Compound & Case & Functional & Remark & Result \\
\hline
clean C54-TiSi$_{2}$(001) surface & reaction MoCp2H2 → MoH(C5H5)2* + H* (MoCp2H2 = bis(cyclopentadienyl)dihydridomolybdenum), supercell area of 1.57 nm² & r2SCAN+rVV10 & this method missed its lab check on barriers; a higher saddle may lie on the way; the adsorbed molecule has a nearly broken bond; the slab has a lower form & reaction barrier from the adsorbed state 0.34 eV \\
Si0.5Ge0.5(100), with OH on each dimer's Si and H on its Ge, on alternate sides of the row & reaction aniline → NHPh* + H* (by N-H scission, opening one of the surface's Si-Ge bonds), supercell area of 1.22 nm² & ωB97M-V//r2SCAN+rVV10 & r2SCAN+rVV10 missed its lab check on barriers; a higher saddle may lie on the way; one random arrangement of the alloy & reaction barrier from the adsorbed state 0.90 eV; transition-state energy referenced to the reactants at infinite separation 0.11 eV \\